Computed values

(100) AuMoV₂ surface [#129], 9.2 Å thick layer / r2SCAN+SOC / WF: 4.0 eV
(100) AuZr₂Ge₂ surface [#127], 13.6 Å thick layer / MS1 / WF: 3.5 eV
NbRhAl2, (110) film, about 8 Å thick (on the ordered crystal's own axes) / r²SCAN / WF: 4.4 eV
Pt4NiGa [Cmmm], (100) surface, 7.8 Å film / BLYP (remark: doubtful) / WF: 4.7 eV
MoZrS₂Te₂ [#8], 2D slab, layer number N = 1 / r2SCAN+D3(BJ) (remark: doubtful) / WF: 5.8 eV
NiAgSe3 [C2/m], (010) surface, 11.6 Å film / DFT-LDA / WF: 5.2 eV
(100) NbTiHf₂N₄ surface [#119], 11.0 Å thick layer / BEEF-vdW / WF: 2.9 eV
LuAlSi [Cmcm], (100) surface, 7.9 Å film / optB88-vdW / WF: 3.6 eV
(010) MoTi surface [#59], 7.9 Å thick layer / WC / WF: 3.0 eV
(100) Al₃PdCe surface [#107], 10.6 Å thick layer / MS-PBEl / WF: 4.0 eV
Y3RuGa3Ge2 [P-62m], (10-10) surface, 17.9 Å film / r²SCAN / WF: 3.1 eV
Hf4ZrC5 [I4/mmm], (110) surface, 6.9 Å film / r2SCAN+SOC / WF: 3.8 eV